1. Li4Pd3 in I4/mmm: r2SCAN meta-GGA Li–Pd nearest-neighbor distance 2.54 Å
2. olivine NiMgSiO4: r2SCAN+U Si–O nearest-neighbor distance 1.62 Å, Mg–O nearest-neighbor distance 2.05 Å, Ni–O nearest-neighbor distance 2.07 Å
3. Mg4LaSr in F-43m, No. 216: r2SCAN meta-GGA Mg–Mg nearest-neighbor distance 3.12 Å, La–Mg nearest-neighbor distance 3.70 Å, Sr–Mg nearest-neighbor distance 3.71 Å
4. NiTiScSi2 in C2/m, No. 12: r2SCAN meta-GGA Ni–Si nearest-neighbor distance 2.24 Å, Ti–Si nearest-neighbor distance 2.64 Å, Sc–Si nearest-neighbor distance 2.67 Å
5. Al6Ga8Ag in P-3, No. 147: r2SCAN meta-GGA Ga–Al nearest-neighbor distance 2.63 Å, Ag–Al nearest-neighbor distance 2.67 Å
6. SnGe7 in P-43m: r2SCAN meta-GGA Ge–Ge nearest-neighbor distance 2.48 Å, Sn–Ge nearest-neighbor distance 2.59 Å
7. Al2Au8Ca in C2/m, No. 12: r2SCAN meta-GGA Au–Al nearest-neighbor distance 2.64 Å, Ca–Au nearest-neighbor distance 3.09 Å
8. Sn2Ti3O10 in Cmm2, No. 35: r2SCAN meta-GGA Ti–O nearest-neighbor distance 1.92 Å, Sn–O nearest-neighbor distance 2.04 Å